Calculated properties

We ran DD-r²SCANH on tetragonal In3P2As (P-4m2) and found that its calculated largest spacing between adjacent energy levels near the Fermi level is 1.039 eV and its calculated E_LUMO − E_HOMO is 1.039 eV. We ran BEEF-vdW on a neutral Mn-on-Pt antisite (5-fold site) in Ba2MnPt3Sn4 (P-4m2) (30-atom cell) and found that its mean density of states in a window of roughly ±0.4 eV centred on E_F is 0.568 states/eV per atom, its DOS spin polarization near E_F is -6.73 %, its total spin magnetic moment of the cell is 14.64 μB and its highest spin magnetic moment among all atomic sites is 3.708 μB. We ran BEEF-vdW on the (11-20) surface of BaNi3 (R-3m) (12.2 Å film) (remark: doubtful: it includes the strain energy of another functional's geometry) and found that its surface energy per unit area is 1.07 J/m^2. When Ru incorporated on the Rh sublattice in rhombohedral Sr3InRhO6 (R-3c) (1 in 4) is calculated with r2SCAN meta-GGA, the total spin magnetic moment of the cell is 1 μB and the highest spin magnetic moment among all atomic sites is 0.659 μB. We ran r²SCAN+rVV10 on Ag substituting for Cu in CoCuF6 (C2/m) (1 in 4) (remark: doubtful) and found that its highest spin magnetic moment among all atomic sites is 3.137 μB. We ran BLYP on Sn incorporated on the P sublattice in monoclinic strontium pyrophosphate (C2/m) (16.7% Sn) and found that its calculated largest spacing between adjacent energy levels near the Fermi level is 3.829 eV and its calculated E_LUMO − E_HOMO is 0.054 eV. We ran SG4 on orthorhombic NbRu6Al5 (Immm) and found that its calculated bandgap is 0.00 eV. When hexagonal HfRhSn (P-62c) is calculated with TM, the mean density of states in a window of roughly ±0.4 eV centred on E_F is 0.368 states/eV per atom. We ran MACE-MPA-0 (machine-learned potential) on rhombohedral TlBO3 (R-3c) and found that its modulus of rigidity (Hill average) is 40.17 GPa, its Young's modulus E in the Hill approximation is 107.0 GPa, its C11 is 195.7 GPa, its C12 is 99.53 GPa, its C13 is 72.17 GPa and its C33 is 121.1 GPa. We ran HSE06 hybrid DFT on monoclinic Ba2HgAsSb(010) surface (P21/m) (14.1 Å film) and found that its average nearest-neighbor distance is 2.829 angstrom, its slab thickness between the outermost nuclei is 12.22 angstrom and its smallest interatomic separation is 2.440 angstrom. When Mn substituting for Fe in FePtNi2 (P4/mmm) (1 in 8) is calculated with r2SCAN meta-GGA, the a-axis lattice constant is 3.666 angstrom, the length of lattice vector c is 3.662 angstrom, the mean dopant-site bond length (CN = 12) is 2.615 angstrom and the change in average atomic volume is 0.359 %. We ran GGA-PBEsol on trigonal Y2Cu2GeSn (P3m1) (remark: without LO-TO splitting) and found that its highest phonon wavenumber at q = 0 (without LO–TO splitting) is 215 1/cm. When Be2Zn2Te3S (Cm) is calculated with BEEF-vdW, the V/N is 24.2 Å³/atom. When Ni incorporated on the Zn sublattice in sphalerite zinc selenide (6.25% Ni) is calculated with r2SCAN meta-GGA, the a-axis lattice constant is 5.653 angstrom, the mean dopant-site bond length (CN = 4) is 2.387 angstrom and the change in average atomic volume is -0.661 %. When a neutral Al-on-Ti antisite (next to 6 Al, 1 Pt and 7 Ru) in Ti2Ru4PtAl3 (R3m) (30-atom cell) is calculated with r2SCAN meta-GGA, the average outward displacement of the defect's nearest neighbors is -0.005 angstrom and the largest displacement magnitude among host-lattice atoms is 0.029 angstrom. We ran HSE06 hybrid DFT on hexagonal HfZr2TiN4(11-20) surface (P-6m2) (6.2 Å film) (remark: doubtful: it includes the strain energy of another functional's geometry) and found that its surface energy per unit area is 2.43 J/m^2.